DFT results

Br6 Ca1 Rb1 Sb1 in P312 was studied in PBEsol, where its bulk modulus B_0 equals 11 GPa. Within PET-OMAD-S (machine-learned potential), Mg1 Se4 Sn2 Sr1 in Imma (Imma order with 62% unlike pairs) is found to have a bulk modulus B_0 of 53 GPa. Within PBEsol, Al2 Cd1 O4 in P4̄2m (on the lattice of CdGa2O4) is found to have a bulk modulus B_0 of 85 GPa. Cl5 K3 Mn1 in I4/mcm was studied in HSE06, where its bulk modulus B_0 equals 14 GPa. Within PBEsol, F1 Li1 Pb1 Se1 in P4/nmm is found to have a bulk modulus B_0 of 53 GPa. Within PET-OMAD-S (machine-learned potential), Cd4 S1 Te4 Zn1 in R3m is found to have a bulk modulus B_0 of 44 GPa. Within PET-MAD-S 1.6 (machine-learned potential), Ge4 Se1 Te3 in Pm is found to have a bulk modulus B_0 of 31 GPa. Ga2 Mg1 in I4/mmm was studied in r2SCAN, where its bulk modulus B_0 equals 56 GPa. Ag1 Ga5 in I4/mcm was studied in PBEsol, where its bulk modulus B_0 equals 67 GPa. Ag7 Co1 in Fm3̄m was studied in HSE06 (remark: not the ground state), where its bulk modulus B_0 equals 92 GPa. Within r²SCAN+rVV10, NbMn2Te6 in C2/m (remark: doubtful: it relaxed to a cell whose proportions differ from the given one's by over 8%) is found to have a bulk modulus B_0 of 33 GPa. K5AgAs2 in R-3m (on the lattice of Rb5AgAs2) was studied in r2SCAN, where its bulk modulus B_0 equals 11 GPa. Al2 Co1 in Fm3̄m was studied in r2SCAN, where its bulk modulus B_0 equals 127 GPa. Within PBEsol, C3 Hf4 N1 in Cmmm is found to have a bulk modulus B_0 of 265 GPa. Within HSE06, SnSi4 in I41/amd (on the lattice of GeSi4) is found to have a bulk modulus B_0 of 122 GPa. C4 Ta1 V2 W1 in C2/m was studied in r2SCAN, where its bulk modulus B_0 equals 325 GPa.